With DFT (r2SCAN), we obtain for Pt2RhV (Ama2) a calculated band gap with SOC of 0.00 eV.